First-principles data

* CoCdCl4 (C2/m, monoclinic): rev-vdW-DF2 net magnetic moment 0.50 μB/atom
* β-Co, (111) facet, 12.0 Å slab: PW91 net magnetic moment 1.63 μB/atom
* FeMn2Ge (Ama2, orthorhombic): PBE net magnetic moment 1.23 μB/atom
* FePt2Ni (P4/mmm), (110) surface, 7.7 Å film: PBE net magnetic moment 1.10 μB/atom
* FeCoO4 (P2/m), sheet, 1 layer: r2SCAN+rVV10 net magnetic moment 0.50 μB/atom
* NbCrSe2S2, atomically thin sheet: HSEsol net magnetic moment 0.48 μB/atom
* MnVO4 (Cmmm), (100) surface, 9.4 Å film: RPBE net magnetic moment 0.67 μB/atom
* NiCo3Rh (Imm2, orthorhombic): PBE net magnetic moment 1.29 μB/atom